1. cubic AlSb, molybdenum at the aluminum position (Mo<sub>Al</sub>), q = +1, S = 2/2, without phonon–carrier scattering, n<sub>def</sub> = 1×10²⁰ cm⁻³: r2SCAN + T-matrix and Boltzmann transport (remark: this method missed its lab check on dopants that give free carriers; the defect's scattering is probably a little low; leaves out scattering by the defect's spin or reorientation) average inverse phonon lifetime due to defects at 0.5 THz 0.075 ns⁻¹, average inverse phonon lifetime due to defects at 1 THz 1.6 ns⁻¹, average inverse phonon lifetime due to defects at 1.5 THz 33 ns⁻¹, average inverse phonon lifetime due to defects at 2 THz 58 ns⁻¹, average inverse phonon lifetime due to defects at 3 THz 49 ns⁻¹
2. Ge(111), with one H on each top Ge atom, etch step (*Ge)SiH3 + H(g) → *Ge• + SiH4(g) (H• breaking the last Si-Ge back bond, from the Si side), 1.25 nm² cell: RPBE//r2SCAN+rVV10 (remark: not checked against measurements) overall reaction energy, separated reactants to separated products -1.53 eV, energy of reaction from the isolated reactants to the adsorbed products, without desorption -1.45 eV, ΔE<sub>des</sub> of the gaseous product -0.08 eV